Calculated properties

Compound	Symmetry	Case	Theory	Vacuum work function [eV]
Nb₃Si₂	P4/mbm, No. 127	(100) surface plane, 6.7 Å film	r²SCAN	4.3
CuAuNi₂	P4mm, No. 99	(110) surface plane, 3.8 Å film	BEEF-vdW	5.2